DFT results

Compound, Space group, System, Theory, Remark, Result
Hf2Zr2C3N, R-3m, "(11-20) surface, 6.5 Å film", DFT (LDA), doubtful: it includes the strain energy of another functional's geometry, surface formation energy 3.73 J m-2
NiPdGe2, "Pmn21, #31", -, DFT-PBE, -, volume 15.2 Å3/atom
Al5InN6, "P3m1, #156", "C_N (site 4 of 6), doped with 16.7% carbon", DFT-r2SCAN, doubtful, net spin magnetic moment per cell 0.235 μ_B; largest single-site spin moment (m_max) 0.081 μ_B
BaPbV2Se6, P-6m2, -, PW91, doubtful: it includes the strain energy of another functional's geometry, ΔEf -0.82 eV/atom